{"compound": "a-InGaZnO (In:Ga:Zn = 5:1:3)", "system": "In atom (neighbours O at 2.14, 2.14, 2.14, 2.26, 2.33 and 2.45 Å; nearest metal Zn at 3.06 Å; 2.08 Å from the defect) at an O vacancy (charge +2; the missing O was bonded to 2 In and 2 Zn; nearest metals In at 2.1 Å, Zn at 2.4 Å, In at 2.5 Å, Zn at 2.7 Å and Zn at 2.9 Å)", "method": "r²SCAN", "remark": "such values missed their lab check, which had only other elements; a learned potential made the glass; includes a lasting rearrangement of the glass", "¹¹⁵In quadrupolar coupling constant C_Q [MHz]": -223, "electric-field-gradient (EFG) asymmetry η": 0.61}
{"compound": "a-InGaZnO (In:Ga:Zn = 3:1:1)", "system": "In atom (bonded to 5 O; 2.79 Å from the defect) at an O vacancy with one H 2.7 Å away (charge -1; as H on metal; the missing O was bonded to 4 In; the metals nearest to the vacant site are In at 1.9 Å, In at 2.3 Å, In at 2.6 Å, In at 2.7 Å and In at 2.8 Å)", "method": "r²SCAN", "remark": "such values missed their lab check, which had only other elements; a learned potential made the glass; it may ionize in a larger cell; metals trap two of the electrons, and in HSE06 such forms are almost never as stable as charge +1", "¹¹⁵In quadrupolar coupling constant C_Q [MHz]": -223, "electric-field-gradient (EFG) asymmetry η": 0.67}
{"compound": "low-density amorphous structure of InGaZnO4 at 5.24 grams per cubic centimetre", "system": "In atom (bonded to 4 O and 1 H; to 5 O without the defect; 1.90 Å from the defect) at an O vacancy with one H 2.3 Å away (charge +1; as H on metal; the missing O was bonded to 1 In, 1 Ga and 1 Zn; the metals nearest to the vacant site are In at 2.1 Å, Zn at 2.4 Å, Ga at 3.3 Å, In at 3.5 Å and Zn at 3.7 Å)", "method": "HSE06 on r2SCAN geometries", "remark": "such values missed their lab check, which had only other elements; a learned potential made the glass; includes a lasting rearrangement of the glass; the sign means little, as η is near 1", "¹¹⁵In quadrupolar coupling constant C_Q [MHz]": -213}
{"compound": "amorphous ternary oxide containing indium and zinc in a mole ratio of 2 to 1", "system": "In atom (bonded to 5 O; to 6 O without the defect; 2.83 Å from the defect) at an O vacancy (charge 0; the missing O was bonded to 4 In; nearest metals In at 1.4 Å, In at 2.0 Å, In at 2.4 Å, In at 2.8 Å and Zn at 3.7 Å)", "method": "HSE06 on r2SCAN geometries", "remark": "such values missed their lab check, which had only other elements; a learned potential made the glass", "¹¹⁵In quadrupolar coupling constant C_Q [MHz]": -85}
{"compound": "amorphous ternary oxide containing indium and gallium in a mole ratio of 2 to 1", "system": "In atom (bonded to 5 O; 2.29 Å from the defect) at an O vacancy (charge +2; the missing O was bonded to 3 In; nearest metals In at 2.3 Å, In at 2.6 Å, Ga at 2.9 Å, In at 3.3 Å and Ga at 3.4 Å)", "method": "LAK on r2SCAN geometries", "remark": "such values missed their lab check, which had only other elements; a learned potential made the glass", "¹¹⁵In quadrupolar coupling constant C_Q [MHz]": 238}
{"compound": "amorphous ternary oxide containing indium and zinc in a mole ratio of 5 to 1", "system": "In atom (bonded to 6 O at 2.03 to 2.52 Å), defect-free, quenched sample 6", "method": "r2SCAN with semicore states", "remark": "such values missed their lab check, which had only other elements; a learned potential made the glass", "¹¹⁵In quadrupolar coupling constant C_Q [MHz]": -181}
{"compound": "amorphous ternary oxide containing indium and zinc in a mole ratio of 1 to 1", "system": "In atom (bonded to 5 O; to 6 O without the defect; 3.52 Å from the defect) at interstitial H (charge -1; as a hydroxyl; nearest metals Zn at 2.5 Å, In at 2.6 Å, In at 2.8 Å, Zn at 2.8 Å and In at 3.5 Å)", "method": "HSE06 on r2SCAN geometries", "remark": "such values missed their lab check, which had only other elements; a learned potential made the glass; it may ionize in a larger cell; metals trap two of the electrons, and in HSE06 such forms are almost never as stable as charge +1; includes a lasting rearrangement of the glass", "¹¹⁵In quadrupolar coupling constant C_Q [MHz]": -209}
{"compound": "amorphous In-Ga-Zn oxide (In:Ga:Zn = 1:1:2)", "system": "In atom (bonded to 4 O; 3.74 Å from the defect) at an O vacancy (charge +2; the missing O was bonded to 2 Ga and 1 Zn; nearest metals Zn at 2.6 Å, Ga at 2.9 Å, Ga at 3.0 Å, Zn at 3.1 Å and Zn at 3.2 Å)", "method": "LAK on r2SCAN geometries", "remark": "such values missed their lab check, which had only other elements; a learned potential made the glass; includes a lasting rearrangement of the glass", "¹¹⁵In quadrupolar coupling constant C_Q [MHz]": 260}
{"compound": "a-InGaZnO (In:Ga:Zn = 3:2:1)", "system": "In atom (bonded to 5 O; 3.22 Å from the defect) at interstitial H (charge +1; as a hydroxyl; nearest metals Ga at 2.3 Å, Zn at 2.5 Å, Ga at 2.7 Å, In at 2.7 Å and Ga at 3.0 Å)", "method": "r²SCAN", "remark": "such values missed their lab check, which had only other elements; a learned potential made the glass", "¹¹⁵In quadrupolar coupling constant C_Q [MHz]": -156, "electric-field-gradient (EFG) asymmetry η": 0.82}
{"compound": "amorphous ternary oxide containing indium and gallium in a mole ratio of 1 to 1", "system": "In atom (bonded to 6 O; 3.90 Å from the defect) at an O vacancy (charge +2; the missing O was bonded to 2 In and 1 Ga; nearest metals In at 2.3 Å, In at 2.4 Å, Ga at 3.3 Å, In at 3.4 Å and In at 3.6 Å)", "method": "HSE06 on r2SCAN geometries", "remark": "such values missed their lab check, which had only other elements; a learned potential made the glass", "¹¹⁵In quadrupolar coupling constant C_Q [MHz]": -135}
{"compound": "a-InGaZnO (In:Ga:Zn = 4:1:1)", "system": "In atom (bonded to 5 O; 2.14 Å from the defect) at an O vacancy with one H 3.5 Å away (charge -1; as H on metal; the missing O was bonded to 2 In and 1 Ga; the metals nearest to the vacant site are In at 1.7 Å, In at 1.8 Å, In at 2.1 Å, In at 3.0 Å and In at 3.6 Å)", "method": "LAK on r2SCAN geometries", "remark": "such values missed their lab check, which had only other elements; a learned potential made the glass; it may ionize in a larger cell; metals trap two of the electrons, and in HSE06 such forms are almost never as stable as charge +1", "¹¹⁵In quadrupolar coupling constant C_Q [MHz]": -197}
{"compound": "amorphous In-Ga oxide (In:Ga = 1:2)", "system": "In atom (bonded to 6 O; 3.26 Å from the defect) at interstitial H (charge -1; as a hydroxyl; nearest metals Ga at 2.5 Å, Ga at 2.6 Å, In at 2.7 Å, In at 3.2 Å and Ga at 3.2 Å)", "method": "HSE06 on r2SCAN geometries", "remark": "such values missed their lab check, which had only other elements; a learned potential made the glass; metals trap two of the electrons, and in HSE06 such forms are almost never as stable as charge +1", "¹¹⁵In quadrupolar coupling constant C_Q [MHz]": -107}
{"compound": "amorphous ternary oxide containing indium and zinc in a mole ratio of 1 to 2", "system": "In atom (neighbours O at 2.05, 2.13, 2.14, 2.17 and 2.26 Å; nearest metal Zn at 3.18 Å; 2.47 Å from the defect) at interstitial H (charge +1; as a hydroxyl; nearest metals In at 2.5 Å, In at 2.5 Å, In at 2.6 Å, In at 2.7 Å and In at 3.5 Å)", "method": "HSE06 on r2SCAN geometries", "remark": "such values missed their lab check, which had only other elements; a learned potential made the glass; includes a lasting rearrangement of the glass", "¹¹⁵In quadrupolar coupling constant C_Q [MHz]": 128, "electric-field-gradient (EFG) asymmetry η": 0.78}
{"compound": "a-InGaZnO (In:Ga:Zn = 2:1:3)", "system": "In atom (bonded to 6 O; 2.50 Å from the defect) at interstitial H (charge -1; as a hydroxyl; nearest metals In at 2.5 Å, In at 2.5 Å, Zn at 2.9 Å, In at 2.9 Å and Zn at 3.0 Å)", "method": "HSE06 on r2SCAN geometries", "remark": "such values missed their lab check, which had only other elements; a learned potential made the glass; metals trap two of the electrons, and in HSE06 such forms are almost never as stable as charge +1; includes a lasting rearrangement of the glass", "¹¹⁵In quadrupolar coupling constant C_Q [MHz]": 162}
{"compound": "a-InGaZnO (In:Ga:Zn = 5:1:6)", "system": "In atom (bonded to 6 O; 2.59 Å from the defect) at an O vacancy holding two H (charge +2; as one H on metal and a hydroxyl; the missing O was bonded to 2 In and 1 Ga; nearest metals Ga at 1.8 Å, In at 2.3 Å, In at 2.4 Å, Zn at 3.4 Å and Zn at 3.7 Å)", "method": "HSE06 on r2SCAN geometries", "remark": "such values missed their lab check, which had only other elements; a learned potential made the glass", "¹¹⁵In quadrupolar coupling constant C_Q [MHz]": -181}
{"compound": "glassy In2O3", "system": "In atom (bonded to 5 O at 2.07 to 2.22 Å), defect-free, quenched sample 5", "method": "r2SCAN with semicore states", "remark": "such values missed their lab check, which had only other elements; a learned potential made the glass", "¹¹⁵In quadrupolar coupling constant C_Q [MHz]": 140}
{"compound": "amorphous ternary oxide containing indium and gallium in a mole ratio of 3 to 1", "system": "In atom (bonded to 6 O at 2.15 to 2.24 Å), defect-free, quenched sample 6", "method": "r2SCAN with semicore states", "remark": "such values missed their lab check, which had only other elements; a learned potential made the glass", "¹¹⁵In quadrupolar coupling constant C_Q [MHz]": 146}